Calculated properties

CaMg2Au2 in P4/mmm, no. 123, neutral Au_Ca, 30-atom cell, from the pure elements | rMS-RPBEl (remark: doubtful: it includes the strain energy of another functional's geometry) | E_form: 2.6 eV
YbCu2 in P63/mmc, Pd substituting for Cu (site 1 of 2), 1 in 24 | DFT-r2SCAN | cell parameter a: 5.160 Å | c: 8.507 Å | average distance from the dopant site to its 6 nearest neighbors: 2.643 Å | relative change in volume per atom: 0.495 %
RbSrCl2Br in P4/mbm, no. 127, (101) face, 4.7 Å film | DFT-PBEsol | γ_surf: 0.3 J/m^2
Sc5Si3 in P63/mcm, no. 193, Ta_Sc (8-fold site), 1 in 30 | SOGGA (remark: doubtful: it includes the strain energy of another functional's geometry) | substitution energy: 0.5 eV
SrZn3 in R-3m, no. 166, (11-20) face, 4.3 Å film | DFT-HSE06 (remark: doubtful: it includes the strain energy of another functional's geometry) | γ_surf: 0.8 J/m^2
RuSnPb in Ima2, no. 46 | HISS | N(E) within ~0.4 eV of E_F: 0.453 states/eV per atom | modulus of rigidity (Hill average): 62.31 GPa | Hill-averaged Young's modulus: 160.7 GPa | highest phonon frequency at q = 0 for the cell used in the calculation: 218.7 cm^-1 | E_mix (ref. RuSn2 and RuPb2, both I4/mcm): 20.51 meV/atom | VRH Poisson's ratio: 0.289
MgSc2Hf in R-3m, no. 166, neutral V_Mg, 36-atom cell, from the pure elements | DFT-r2SCAN | E_form: 1.7 eV
La6AuGa in C2/m, no. 12, Li_Au, 1 in 4 | DFT-PBEsol | substitution energy: 1.4 eV
ilmenite lithium metaniobate, Ba_Nb, 1 in 8 | SOGGA (remark: doubtful: it includes the strain energy of another functional's geometry) | substitution energy: 7.8 eV
Ti2Ni2Ag in P4/mbm, no. 127, Nb_Ti, 1 in 12 | DFT-PBEsol | substitution energy: 0.6 eV
Ti4Co7Si6 in Im-3m, no. 229, neutral V_Si, 34-atom cell, from the pure elements | DFT-HSE06 (remark: doubtful: it includes the strain energy of another functional's geometry) | E_form: 3.3 eV
LaRh2P2 in P4/nmm, no. 129 | DFT-HSE06 | N(E) within ~0.4 eV of E_F: 0.359 states/eV per atom